OH/H-terminated Si(100)-(2×1) (one of each per dimer, all OH on the same side of the dimer row), band of the rock of CH3 bonded to N (mixed with the rock of CH3 bonded to C; the lower in wavenumber of 2 such; 4 modes per cell) at the reacting site after the step O-H* + Hf(NEtMe)4 → O-Hf(NEtMe)3* + HNEtMe, cell area 1.2 nm² by r²SCAN+rVV10 (remark: the product may have lower forms) -> harmonic vibrational frequency (intensity-weighted average) 1131 cm-1, vibrational wavenumber in the harmonic approximation with hydrogen exchanged for deuterium 888 cm-1
amorphous SiO2 with 4.1 OH/nm², gain peak (mostly the O-H stretch of hydrogen-bonded OH bonded to Si; the higher in wavenumber of 2 such) in the infrared difference spectrum (after less before, reacting groups only, field normal to the surface, 20 cm-1 line width) of the step O-H* + SiMe3(NMe2) → O-SiMe2(NMe2)* + CH4, cell area 1.5 nm² by r²SCAN+rVV10 (remark: such values missed their lab check in r2SCAN+rVV10; one small patch, and a learned potential made the glass; noisy force constants; the product may have lower forms) -> ν̃_harm 3421 cm-1